DFT results

[r2SCAN] tetragonal Mg3Co4Ge3 [P4/nmm]: highest magnetic moment on any atom = 2.12 μ_B, magnetization = 0.18 T, abs(P(EF)) = 12 %
[r²SCAN+U] monoclinic SrLaCrTcO6 [P2_1]: highest magnetic moment on any atom = 2.35 μ_B, magnetization = 0.00 T, energy of the lowest non-ferromagnetic order relative to the ferromagnetic state = -171 meV per magnetic atom